formula, symmetry, theory, remark, result
AgCuLaZn3, No. 187, r²SCAN, -, calculated energy band gap 0.00 eV
Ba8PdRh3, No. 166, r²SCAN+rVV10, -, mean Bader effective charge Q_B of Ba 0.84 e; mean Bader effective charge Q_B of Rh -1.74 e; mean Bader effective charge Q_B of Pd -1.51 e
Nb3S6Sb2, No. 193, r²SCAN, "metallic, and in good metals electrons carry most of the heat", Pugh's ratio B/G 2.51; longitudinal acoustic velocity 4.77 km/s; shear wave velocity 2.43 km/s; average elastic wave velocity v_m 2.72 km/s; θ_D 289 K; minimum lattice thermal conductivity 0.68 W/(m·K)
Cl6HoSrTl, No. 163, r²SCAN+rVV10, -, formation energy per atom -2.42 eV atom⁻¹
As2YZr, No. 166, r²SCAN, -, atomic volume 22.2 Å³ per atom
AlNi4, No. 87, r²SCAN, -, mean Bader effective charge Q_B of Ni -0.51 e; mean Bader effective charge Q_B of Al 2.03 e
B4BaCo4, No. 86, r²SCAN, -, maximum ρλ over the transport axes 32.8 ×10⁻¹⁶ Ω m²; current spin polarisation P 93 %
Br4I2Rb2Sn, No. 87, r²SCAN+rVV10, -, effective hole mass parallel to the ab plane 2.8 m₀; hole effective mass along the c axis 0.80 m₀
Zr2CoCu, Amm2, r²SCAN, elastically unstable, elastic constant C44 -10.3 GPa; elastic constant C55 81.4 GPa; elastic constant C66 76.2 GPa
CaAs2P, P-1, r²SCAN, -, modulus of rigidity (G) 26.8 GPa; elastic modulus 67.7 GPa; Poisson's ratio (μ) 0.27; density ρ 4.09 g/cc; K 46.8 GPa; universal anisotropy index (5G_V/G_R + K_V/K_R − 6) 3.2
LiMo2O12Y5, No. 8, r²SCAN+U, -, main component V_zz of the EFG tensor at Li -0.10 ×10²¹ V/m²; (V_xx − V_yy)/V_zz at the Li site 0.25; absolute value of the nuclear quadrupole coupling constant of lithium 0.096 MHz; highest nuclear quadrupole resonance frequency of lithium 0.049 MHz; main component V_zz of the EFG tensor at Mo 10.1 ×10²¹ V/m²; (V_xx − V_yy)/V_zz at the Mo site 0.81
Cs2S2SeSn2, No. 12, r²SCAN+rVV10, -, shortest Sn–S distance 2.62 Å; shortest Sn–Se distance 2.67 Å; shortest Cs–S distance 3.47 Å
C9H8CuN4O3, No. 2, r²SCAN+rVV10, -, m*_DOS (electrons) 13 m₀; effective DOS N_c (T = 300 K) 1.1e+21 cm⁻³; E(next same-spin CB) − E(lowest CB) 0.01 eV; energy distance to the bottom of the conduction band of opposite spin 0.67 eV; effective hole mass 13 m₀; valence-band density-of-states effective mass 6.9 m₀
SmNiSi3, Cmmm, r²SCAN, -, density of states at the Fermi energy 0.24 per eV per atom
Bi3OSr6, No. 36, r²SCAN+rVV10, -, main component V_zz of the EFG tensor at O -0.83 ×10²¹ V/m²; (V_xx − V_yy)/V_zz at the O site 0.11; absolute value of the nuclear quadrupole coupling constant of oxygen 0.513 MHz; highest nuclear quadrupole resonance frequency of oxygen 0.153 MHz
AuGaS2, No. 43, r²SCAN, -, E above hull 81 meV per atom; energy of cohesion 3.51 eV atom⁻¹; density ρ 6.23 g/cc; formation energy E_f calculated with spin–orbit coupling (SOC) -0.458 eV atom⁻¹
Li2SrUCl8, Cmmm, r²SCAN+U, -, site-projected magnetic moment of U 1.87 μB
CdLu2S4 thiospinel, -, r²SCAN, -, "n(Lu 5d) per atom summed over filled states 1.8; n(Lu 4f) per atom summed over filled states 14; lutetium 4f band centre (filled states only, valence band top at zero) -3.68 eV; n(Cd 4d) per atom summed over filled states 10; cadmium 4d band centre (filled states only, valence band top at zero) -7.68 eV; n(S 3p) per atom summed over filled states 4.9"
ScNiRu, Imma, r²SCAN, -, Sc 3d partial density of states at the Fermi level per eV per Sc atom 0.55; Ni 3d partial density of states at the Fermi level per eV per Ni atom 0.80; Ru 4d partial density of states at the Fermi level per eV per Ru atom 0.80
Na2YReN4, I212121, r²SCAN, -, hole effective mass along the c axis 1.6 m₀; hole effective mass along the a axis 5.7 m₀; hole effective mass along [010] 8.0 m₀
La3Ru2Sn3, C2/m, r²SCAN, -, average atomic basin volume of lanthanum from Bader analysis 23.8 Å^3; average atomic basin volume of ruthenium from Bader analysis 22.3 Å^3; average atomic basin volume of tin from Bader analysis 30.9 Å^3
AgAuF3, No. 59, r²SCAN, -, electron effective mass along c 0.21 m₀; m_e*[010] 1.6 m₀; effective mass of electrons along the crystallographic a axis 7.8 m₀
MgNp3Rb3S8, No. 12, r²SCAN+rVV10, -, net magnetization 0.67 μB/atom
PdSn6Sr2, No. 38, r²SCAN, -, imaginary dielectric function ε_2 (interband only) at 3 eV 12; imaginary dielectric function ε_2 (interband only) at 5 eV 7.1